DFT results

[PBEsol] orthorhombic B3CSc2 [Imm2, orthorhombic]: theoretical band gap = 0.00 eV
[PET-MAD-S 1.6 (machine-learned potential)] orthorhombic ordered SnS0.5Se0.5 [Pmn2_1, orthorhombic] (remark: doubtful: it includes the strain energy of another functional's geometry): formation energy = -0.47 eV per atom
[vdW-DF-cx] orthorhombic Ca2S2Se2Sn [Pbam, orthorhombic]: formation energy = -1.47 eV per atom
[optB86b-vdW] rhombohedral As4Th3 [R-3m, rhombohedral]: formation energy = -1.06 eV per atom
[PET-MAD-S 1.6 (machine-learned potential)] orthorhombic ordered Cd0.25Hg0.75Te [Amm2, orthorhombic], shear strain of +3.6% between the [001] and [100] directions: energy relative to the unstrained cell = 2.666 meV/atom, shear stress = 0.691 GPa
[r2SCAN] Ba4AsSbBr2 [P2/m]: highest zone-centre vibration of the computed cell = 135.5 cm⁻¹
[RS-DDH] yavapaiite-type GeO8P2Sr [C2/m, monoclinic], +0.5% uniaxial strain parallel to [010]: theoretical smallest direct gap = 8.383 eV
[rVV10] trigonal MoSeTe [P-3m1, trigonal]: volume = 23.8 Å³ per atom
[r²SCAN+SOC] rhombohedral As2CaCu4 [R-3m, rhombohedral]: density of states within about 0.2 eV of the Fermi level = 0.189 states/eV per atom
[SCAN] tetragonal HgNiSn2Y [I-4m2, tetragonal]: theoretical band gap = 0.00 eV
[HSE12s] monoclinic AuCoNa2O4 [Cm, monoclinic]: largest spin moment on one atom = 1.844 μB
[LDA] rhombohedral CoLa2Sn [R3m, rhombohedral], biaxially strained by +1.6% in the (11-20) plane: density of states within about 0.2 eV of the Fermi level = 0.986 states/eV per atom, mean Fermi velocity = 2.154 10⁵ m/s, energy relative to the unstrained cell = 2.108 meV/atom, mean in-plane stress, positive in tension = 0.753 GPa